Computed values

With r2SCAN+rVV10, we obtain for NdGaO$_3$(100) grown on GdScO$_3$(100) an interfacial work of separation of 3.25 J/m², a shortest interfacial contact distance of 1.98 angstrom and a dipole potential step across the interface of 0.51 eV. Calculations on Mg$_3$Nb$_6$O$_{11}$(01-12) grown on CsAu(110) with r2SCAN+rVV10 yield an interfacial work of separation of 1.02 J/m², a shortest interfacial contact distance of 2.74 angstrom and a dipole potential step across the interface of 0.95 eV.